Task: estimate the r2SCAN meta-GGA result for ZrNbN [#129].
Answer: bulk modulus 208 GPa

Q: What does r2SCAN+rVV10 give for MgRhP [#194]?
A: The bulk modulus is 109 GPa.

Q: What does r2SCAN+D4 give for ZrSeS [#156]?
A: The bulk modulus is 32 GPa.

Task: estimate the r2SCAN meta-GGA result for Pd4Al3Ge [#146].
Answer: bulk modulus 161 GPa